Computed values

Compound & Symmetry & System & Theory & Remark & Result \\
\hline
Zr5Zn2 & I4/mmm & spin-orbit: if heavy & r²SCAN with the coupling to phonons & - & r2SCAN electronic specific heat coefficient γ, including any spin-orbit correction 30.11 mJ/(mol K²) \\
NbV3O4(PO4)4 & P4 & - & r²SCAN+U & - & shear modulus 47 GPa; Young's modulus E 107 GPa \\
ZnBe$_{15}$O$_{16}$ & No. 115 & - & hybrid DFT (HSE06) & - & calculated electronic band gap 5.53 eV \\
Li15Mg9Pd11AgSn12 & P3m1 & wavelength: 633, thickness: 10 & DFT-PBEsol & - & reflectivity difference ΔR between polarisations at λ = 633 nm 1 points; a* − b* 30 \\
La$_{2}$Ti$_{5}$O$_{13}$ & No. 5 & - & DFT (r2SCAN) & - & bulk modulus K 144 GPa \\
BaAl$_{3}$ & No. 194 & - & DFT (r2SCAN) & - & ΔH$_{f}$ -0.20 eV atom⁻¹ \\
TmOsH$_{5}$ & No. 63 & - & PBEsol, with HSE06's band energies & - & electron momentum scattering time 11 fs; electron mobility along the highest-mobility axis (full matrix elements) 53 cm² V⁻¹ s⁻¹; abs(S) at n$_{e}$ = 10¹⁸ cm⁻³ (same model) 540 μV/K; DOS effective mass m*$_{d}$ of electrons with HSE06 band energies 2.36 m₀; n-type weighted mobility μ$_{n}$(m$_{d}$*/m$_{0}$)^(3/2) 110 cm² V⁻¹ s⁻¹ \\
CsKPdC$_{2}$ & No. 92 & temperature: 300 & Boltzmann equation in r²SCAN & - & direction-averaged lattice contribution to the thermal conductivity at 300 K from Boltzmann transport theory at the r2SCAN level 1.96 W/(m K); lattice thermal conductivity along the least conductive direction at 300 K (BTE, r2SCAN) 0.41 W/(m K); highest-to-lowest directional ratio of lattice thermal conductivity κ$_{l}$ at 300 K obtained by solving the BTE with r2SCAN force constants 6.68; r2SCAN average phonon linewidth-to-frequency ratio at 300 K 5.0 %; r2SCAN coherence fraction κ$_{C}$/(κ$_{P}$ + κ$_{C}$) at 300 K 29 % \\
Zr3S4 & Cmmm & (111) surface & DFT (r2SCAN) & - & specific surface energy 0.78 J/m2 \\
La3Ni3Si7 & Amm2 & - & DFT (r2SCAN) & - & shear modulus 73 GPa; Young's modulus E 180 GPa \\
ZnGeTe2 & P3m1 & - & G0W0 with spin-orbit coupling & - & calculated electronic band gap 1.36 eV \\
Zr$_{3}$TiN$_{4}$ & No. 221 & - & DFT (r2SCAN) & the magnetic order is undecided & largest atomic magnetic moment 0.28 Bohr magnetons; saturation magnetization 0.00 T; magnitude of the spin polarization at the Fermi level 0.00 %; magnetic energy difference ΔE = E$_{other}$ − E$_{FM}$ (lowest-energy other order) -2.5 meV per magnetic atom \\